When Y3MgIr2PdZn2 [Amm2] is calculated with r2SCAN, the nearest-neighbour Pd–Zn distance is 2.65 Å, the nearest-neighbour Mg–Pd distance is 2.66 Å, the nearest-neighbour Ir–Zn distance is 2.73 Å, the nearest-neighbour Y–Pd distance is 2.83 Å and the nearest-neighbour Y–Ir distance is 2.89 Å. We ran r2SCAN on V6MnFe5 [Immm] and found that its n(V 3d) per atom summed over filled states is 3.9, its occupied V 3d band centre relative to EF is -2.34 eV, its n(Mn 3d) per atom summed over filled states is 5.8, its occupied Mn 3d band centre relative to EF is -2.77 eV, its n(Fe 3d) per atom summed over filled states is 6.7 and its occupied Fe 3d band centre relative to EF is -3.22 eV.